First-principles data

Formula; Symmetry; Case; Functional; Remark; Result
osmium monosilicide; #221; freestanding 0.62 nm thick membrane with (110) surface orientation, made, thickness of 3 atomic planes; PBEsol on rescaled r2SCAN geometries; not checked against measurements; "energy per atom relative to the bulk crystal at 0 K 0.542 eV/atom; (E − E_bulk)/A at 0 K (A the nominal surface area) 2.13 J m-2"
gas-phase dissociative ionization e⁻ + Mo(NtBu)Cl → Mo(NtBu)⁺ + Cl + 2 e⁻; -; -; CCSD(T)//ωB97X-D3(BJ); "not checked against measurements; some of this molecule's thresholds have a large triples correction"; thermochemical reaction threshold ΔE(0 K) 10.99 eV
amorphous In-Zn oxide (In:Zn = 1:1); -; O atom (bonded to 2 In and 2 Zn at 2.00 to 2.29 Å), defect-free, quenched sample 6; HSE06 on r2SCAN geometries; "such values missed their lab check; a learned potential made the glass"; ¹⁷O quadrupole coupling C_Q (eQV_zz/h) -3.04 MHz
amorphous In-Ga oxide (In:Ga = 1:1); -; "O atom (neighbours Ga at 1.92 Å (which has 5 O), In at 2.11 Å (5 O), In at 2.23 Å (6 O), In at 2.40 Å (4 O); 2.73 Å from the defect) at an O vacancy (charge 0; the missing O was bonded to 2 In and 1 Ga; nearest metals Ga at 1.6 Å, In at 2.0 Å, In at 2.3 Å, In at 3.6 Å and In at 3.7 Å)"; r2SCAN with half a core hole; "such values missed their lab check; a learned potential made the glass"; "chemical shift of the O K absorption edge onset vs. the same atom with the defect absent -0.75 eV; shift of the intensity-weighted mean energy of the O K-edge absorption vs. the same atom with the defect absent -0.16 eV"
the aqueous cleavage of the Si-O bond of Si(OH)3-OCH3 (a cluster model of deposited SiO2) by water (helped by H3PO4); -; 3 further explicit waters, etchant at 1 mol/L, associative path; ωB97M-V/SMD//B3LYP-D4; this method missed its lab check; "E_el(reactant complex) − E_el(separated reactants) -48.1 kJ/mol; ΔE_elec of TS1 (Si–O formation, H transfer) vs. separated reactants 0.6 kJ/mol; electronic energy of the intermediate (IM, adduct) relative to the separated-reactant asymptote -16.7 kJ/mol; relative electronic energy of transition state 2 (Si-O scission and H transfer, separated reactants as zero) -2.9 kJ/mol; electronic energy of the product complex relative to the isolated reactants -54.5 kJ/mol"
zinc blende aluminum arsenide; #216; As vacancy, overall spin moment 1 μB when the defect charge is 0, 0 μB when it is -1; DD-r2SCAN; one charge is never the lowest (negative U); "configuration-coordinate difference ΔQ between the q = 0 and q = -1 equilibrium geometries 3.88 amu^½ Å; maximum ionic displacement between the 0 and -1 charge states 0.26 Å"
the reaction AlH(CH3)2* → AlH(CH3)* + CH3* on Al/Co-terminated CoAl(110) precovered with 3.3 CH2CHCH2 per nm²; -; 0.91 nm² cell; harmonic transition-state theory on RPBE//rev-vdW-DF2; "the saddle has no imaginary mode on a rigid slab; the barrier may be too low, as DFT didn't follow the whole path"; "log₁₀ of the forward rate constant k_f (s⁻¹) at 200 °C -0.2; log₁₀ of the forward rate constant k_f (s⁻¹) at 300 °C 2.0; log₁₀ of the forward rate constant k_f (s⁻¹) at 400 °C 3.6; log10(k_rev/s⁻¹) at 300 °C, per site at unit coverages -5.3; log10 of the probability of reaction per impinging gas molecule at 300 °C, provided the layer does not block it -6.9"
F-43m phase of GaSb with C-for-Ga substitution at 6.25% of the Ga positions (doping level 1.1×10²¹ cm⁻³); -; periodic impurity array (q = 0), undoped r2SCAN+rVV10 latt. params., w/o SOC; DFT-r2SCAN; "not checked against measurements; its carriers are neither clearly free nor bound"; "dopant-induced VB edge shift (host-core reference) -0.071 eV; unfolded spectral weight of the valence band maximum 93 %; carbon character of the valence band edge 1.4 %"
amorphous In-Ga oxide (In:Ga = 2:1); -; "In atom (bonded to 6 O; 3.38 Å from the defect) at an O vacancy holding two H (charge 0; as two H on metals; the missing O was bonded to 4 In; nearest metals In at 2.2 Å, In at 2.2 Å, In at 2.3 Å, In at 2.4 Å and Ga at 3.7 Å)"; DFT-r2SCAN; "not checked against measurements; a learned potential made the glass; with the core hole its sign may differ"; "initial-state chemical shift of the In 1s binding energy from its mean in the defect-free film -0.19 eV; initial-state ΔBE(In 1s) vs. the same atom without the defect 0.10 eV"
a-SiO2 (4.1 OH/nm²); -; "N atom (in a molecule with no bond to the surface; bonded to 2 H and C; accepting an H bond from O, donating 2 H bonds to O) of intact adsorbed tBuNH2, adsorbed at a surface density of 0.69 × 10¹⁴ per cm²"; HSE06 ΔSCF on r2SCAN+rVV10 geometries; "not checked against measurements; one small patch, and a learned potential made the glass; the surface is metastable, as it has a lower form; at best metastable, as a reacted form is lower"; core-level N 1s binding-energy shift (relative to N bonded to 2 H and C in gaseous tBuNH2) 0.30 eV
gaseous Si(SiH3)Cl2; -; name: dichloro(silyl)silicon; binary-encounter-Bethe (BEB) theory on G0W0 levels//ωB97X-D3(BJ); not checked against measurements; "electron-impact TICS at 70 eV 14.8 Å²; electron-impact TICS at 100 eV 13.8 Å²; electron-impact TICS at 200 eV 10.3 Å²; electron-impact TICS at 500 eV 5.74 Å²; electron-impact TICS at 1000 eV 3.40 Å²"
c-boron nitride; -; complex of a Mg dopant on a B site and H in an interstitial position, q = 0, near-C_3v geometry; PBEsol at r2SCAN's lattice; -; "H–N bond length at the defect 1.012 Å; H...N separation between the hydrogen of the defect and the closest acceptor it points towards 1.698 Å"
an extra Ir atom in amorphous Sc2O3; -; charge -1, mean over cells' lowest sites; DFT-r2SCAN; a learned potential made the glass; "q_Bader(Ir) -0.48 e; net spin moment 0.0 μB"
restructured clean m-ZrO2(001) after substituting 2 Cl for each of 2.8 O atoms per nm²; -; simulation cell with a 1.07 nm² cross-section parallel to the surface; r2SCAN+rVV10; a rebuilt layer, which a real surface needn't reach; "average Bader charge, before surface modification, on surface Zr atoms that receive 2 added Cl 2.61 e; average Bader charge on surface Zr atoms with 2 added Cl, after surface modification 2.60 e; initial mean bond distance to back-bonded O neighbours, intact bonds, for surface Zr that takes up 2 added Cl 2.133 Å; mean bond distance from surface Zr carrying 2 added Cl to its back-bonded O neighbors, intact bonds, after modification 2.130 Å"
(Sr, Ta) co-doped monoclinic HfO2 (P21/c) with 6.25% Sr and 12.5% Ta on the cation sites; -; cell and ions relaxed to zero stress, single Hf26Ta4Sr2O64 SQS cell; r2SCAN+rVV10; -; "mean q_B(Ta) 3.02 e; mean q_B(Hf) 2.72 e; mean q_B(Sr) 1.58 e; mean q_B(O) -1.34 e"
Cu; Fm-3m; cleavage through a sheet of Ag on Cu sites in the (111) plane, 9.04 Ag per nm² or 1 per 2 primitive cells of the plane, neutral cell, cut between atomic planes 2.06 Å apart; DFT-r2SCAN; -; "rigid decohesion energy at an opening of 0.25 Å 0.229 J m-2; rigid decohesion energy at an opening of 0.45 Å 0.566 J m-2; rigid decohesion energy at an opening of 0.65 Å 0.916 J m-2; rigid decohesion energy at an opening of 0.9 Å 1.309 J m-2; rigid decohesion energy at an opening of 1.4 Å 1.880 J m-2; rigid decohesion energy at an opening of 2.2 Å 2.338 J m-2"